Calculated properties

Calculations on a Hf atom (in a molecule with no bond to the surface; bonded to 2 Cl and 10 C) of intact adsorbed HfCp2Cl2 on amorphous SiO2 with 4.1 OH per nm² (coverage 0.69 per nm²) with r2SCAN+rVV10 (remark: one small patch, and a learned potential made the glass; the surface is metastable, as it has a lower form) yield a shortest Hf–Cl bond length of 2.39 Å, a Hf-Cl bond length (max) of 2.47 Å, a shortest Hf–C bond length of 2.45 Å, a Hf-C bond length (max) of 2.51 Å and a z coordinate relative to the highest non-hydrogen atom of the slab without adsorbate of 1.1 Å.
Calculations on a Hf atom (in Cl3Hf; bonded to 3 Cl, and to 2 O of the surface) of the adsorbed product of the step HfCl4 → HfCl3* + Cl* on bare (-111) surface of monoclinic ZrO2 (surface coverage 0.75 nm⁻²) with r2SCAN+rVV10 (remark: the product may have lower forms) yield a shortest Hf–Cl bond length of 2.32 Å, a Hf-Cl bond length (max) of 2.52 Å, a smallest r(Hf–O) to a substrate atom of 1.97 Å, a maximum Hf–O bond distance to the substrate of 2.01 Å and a z coordinate relative to the highest non-hydrogen atom of the slab without adsorbate of 1.2 Å.
With r2SCAN+rVV10, we obtain for a Hf atom (bonded to 4 Cl, and to 3 O of the surface) of intact adsorbed HfCl4 on (111) facet of MgO, hydroxylated to 13.1 bridging OH per nm² (surface coverage 1.09 nm⁻²) a shortest Hf–Cl bond length of 2.44 Å, a Hf-Cl bond length (max) of 2.52 Å, a smallest r(Hf–O) to a substrate atom of 2.21 Å, a maximum Hf–O bond distance to the substrate of 2.27 Å and a z coordinate relative to the highest non-hydrogen atom of the slab without adsorbate of 1.8 Å.
With r2SCAN+rVV10, we obtain for a Hf atom (bonded to 4 Cl, and to 2 F of the surface) of intact adsorbed HfCl4 on AlN(10-10), with one F on each top Al and one H on each top N (surface coverage 1.08 nm⁻²) a shortest Hf–Cl bond length of 2.30 Å, a Hf-Cl bond length (max) of 2.42 Å, an adsorbate–surface Hf–F bond length of 2.31 Å and a z coordinate relative to the highest non-hydrogen atom of the slab without adsorbate of 1.9 Å.